Calculations on the reaction Mo(OH)* → Mo* + OH* on Mo(111) with rev-vdW-DF2 yield a r(Mo···O) of the scissile bond in the transition structure of 3.67 Å, a TS imaginary mode frequency with a frozen slab (absolute value) of 79 cm^-1, a net Bader charge of the adsorbate at the transition state of -0.70 e and a zero-point vibrational energy correction to the forward reaction barrier of -0.04 eV.